{"formula": "the reaction HCOOH* → HCO* + OH* on Rh(111) precovered with 3.0 CH2CHCH2 per nm²", "case": "1.01 nm² cell", "xc": "rev-vdW-DF2", "C-O bond length in the transition state (breaking bond) [Å]": 2.01, "ν_imag of the transition state (magnitude, slab frozen) [cm-1]": 223, "total net Bader charge of the adsorbed species in the TS geometry [e]": -0.66, "zero-point vibrational energy correction to the forward reaction barrier [eV]": -0.04}
{"formula": "breakup of surface-bound HCOOH into adsorbed HCO and OH fragments on the (0001) face of ruthenium already carrying 9.8 CO per square nanometer", "case": "slab area 1.02 × 10⁻¹⁴ cm² per cell", "xc": "rev-vdW-DF2", "remark": "the barrier may be too high, as the path starts above the reactants' lowest state", "C-O bond length in the transition state (breaking bond) [Å]": 2.08, "ν_imag of the transition state (magnitude, slab frozen) [cm-1]": 224, "total net Bader charge of the adsorbed species in the TS geometry [e]": -0.58, "zero-point vibrational energy correction to the forward reaction barrier [eV]": -0.09}